{"compound": "In4GaP4Sb", "space_group": "Cm", "system": "Se-on-P substitution (site 2 of 4), 1 out of 12", "method": "HSE06", "calculated E_gap (HOMO-LUMO) [eV]": 0.000}
{"compound": "(010) dicopper tin trisulfide surface", "space_group": "Imm2", "system": "17.1 Å thick film", "method": "r2SCAN-L", "density of states within about 0.2 eV of the Fermi energy [states/eV per atom]": 0.040}
{"compound": "(110) NaTl2AlF6 surface", "space_group": "Fm-3m", "system": "5.9 Å thick film", "method": "r2SCAN", "surface energy σ [J/m²]": 0.39}
{"compound": "Li3Al2GaO6", "space_group": "Cm", "method": "LDA", "electron band mass [m_e]": 0.38}
{"compound": "In4AlP2Sb3", "space_group": "P1", "system": "neutral H interstitial, 30-atom cell, from the pure elements", "method": "HSE06", "remark": "doubtful: it includes the strain energy of another functional's geometry", "formation energy [eV]": 1.34}
{"compound": "Ta2Mo3S10", "system": "neutral Mo on the Ta site (site 2 of 2) in a sheet, simulation box of 30 atoms", "method": "optB88-vdW", "work function [eV]": 6.11}
{"compound": "Sc4Ge2N", "space_group": "I4/mmm", "method": "r2SCAN", "density of states within about 0.4 eV of the Fermi energy [states/eV per atom]": 0.650}
{"compound": "ZrOTe", "space_group": "P4/nmm", "system": "I-on-Te substitution, 1 out of 8", "method": "LDA", "calculated E_gap (HOMO-LUMO) [eV]": 0.000}
{"compound": "Hf4PdGa", "space_group": "P4/mcc", "system": "Ag substituting for Pd, 1 in 4", "method": "HSE06", "remark": "doubtful: it includes the strain energy of another functional's geometry", "ΔE_sub [eV]": 2.01}
{"compound": "Sc6PtSe2", "space_group": "P-62m", "method": "HSE06", "density of states within about 0.4 eV of the Fermi energy [states/eV per atom]": 0.745}
{"compound": "Sr2Sn", "space_group": "Pnma", "system": "(001) surface, 10.0 Å film", "method": "HSE06", "calculated minimum direct energy gap [eV]": 0.476}
{"compound": "Sc2In4Te3S5", "space_group": "Pm", "method": "rev-vdW-DF2", "density of states within about 0.4 eV of the Fermi energy [states/eV per atom]": 0.333, "ΔH_mix relative to ScIn2Te4 (R-3m) and ScIn2S4 (R-3m) [meV/atom]": -4.065}
{"compound": "Ba2SrZn", "space_group": "P4mm", "method": "r2SCAN", "average volume per atom [Å^3/atom]": 46.6}
{"compound": "RuRh2Co2", "space_group": "P3m1", "method": "PBEsol", "formation energy from the elements [eV per atom]": 0.09}
{"compound": "MgAuAg3", "space_group": "Cmcm", "method": "r2SCAN", "formation energy from the elements [eV per atom]": -0.21}
{"compound": "HfFe2Ni3", "space_group": "Imm2", "method": "r2SCAN", "formation energy from the elements [eV per atom]": -0.19}
{"compound": "InTaOBr4", "space_group": "C2", "system": "sheet, 4 layers", "method": "HSEsol+SOC", "calculated minimum direct energy gap [eV]": 1.814, "hole effective mass (harmonic mean over directions) [m_e]": 0.398}
{"compound": "HfPt2Si2", "space_group": "I4/mmm", "method": "r2SCAN", "density of states within about 0.2 eV of the Fermi energy [states/eV per atom]": 0.532}
{"compound": "Sr2PAt", "space_group": "R-3m", "method": "LAK", "calculated bandgap energy [eV]": 2.25}
{"compound": "PtB", "space_group": "I4/mmm", "system": "(100) surface, 9.5 Å film", "method": "LDA", "density of states within about 0.2 eV of the Fermi energy [states/eV per atom]": 0.318}
{"compound": "Ba3LaAg4", "space_group": "P4/mmm", "system": "neutral La self-interstitial, simulation box of 32 atoms", "method": "HSE06", "density of states within about 0.4 eV of the Fermi energy [states/eV per atom]": 0.700}
{"compound": "Hf2NbCN2", "space_group": "I4mm", "system": "(110) surface, 6.7 Å film", "method": "rMS-RPBEl", "remark": "doubtful: it includes the strain energy of another functional's geometry", "surface energy σ [J/m²]": 1.40}
{"compound": "PdAu2Sn6", "space_group": "C2/m", "system": "(100) surface, 15.1 Å film", "method": "HSE12s", "density of states within about 0.2 eV of the Fermi energy [states/eV per atom]": 0.411}
{"compound": "Cu2HgSnS4", "space_group": "I-42m", "system": "As substituting for Sn, 1 in 4", "method": "WC", "remark": "doubtful: it includes the strain energy of another functional's geometry", "ΔE_sub [eV]": 1.44}